Simulation summary

At the GGA-PBEsol level, C in the core of the Σ13 (431)[-111] STGB in FCC Cu (1.02 solutes per nm² of boundary) (remark: the same calculation in r2SCAN missed its lab check) shows a minimum segregation energy over all sites, relative to the most stable bulk Cu site (negative if bound) of -0.87 eV.